compound; symmetry; method; formation energy [eV per atom]
CaSb2H2F14; P2_1/c; r²SCAN; -2.6
Al2SrSiO3N2; P2_12_12_1; r²SCAN; -2.4
Mn3Tl2F8; Cmmm; r2SCAN+U; -2.6
BiSnRh2; P-6m2; r²SCAN; -0.3